Formula	Symmetry	System	Theory	Result
ordered Ga$_{0.75}$Al$_{0.25}$As$_{0.25}$Sb$_{0.75}$	Pmm2	Mg dopant on a Ga site (MgGa) (next to 4 Sb), site fraction 1/12	HSE06	calculated largest energy gap near the Fermi level 0.660 eV; calculated E$_{LUMO}$ − E$_{HOMO}$ 0.000 eV
Cd3S2Se	Cc	-	HSEsol	calculated band gap E$_g$ 1.80 eV